1. Ni3In2Te2 (No. 166): DFT (r2SCAN) formation energy from the elements -0.14 eV per atom
2. CaLaNi6Pt2B2 (P6/mmm): DFT (r2SCAN) formation energy from the elements -0.49 eV per atom
3. Fe2WGa (No. 225): DFT (r2SCAN) formation energy from the elements 0.03 eV per atom
4. C30H36B2O4 (No. 2): r2SCAN+rVV10 formation energy from the elements -0.24 eV per atom
5. Cs4KHg3F12 (No. 229): DFT (r2SCAN) formation energy from the elements -2.30 eV per atom
6. Na2Cr2VTe6 (C2/m): r2SCAN+rVV10 formation energy from the elements -0.64 eV per atom
7. ZnNpF6·3H2O (C2/c): r2SCAN+U formation energy from the elements -2.22 eV per atom
8. Y5SbTe5 (No. 12): r2SCAN+rVV10 formation energy from the elements -1.63 eV per atom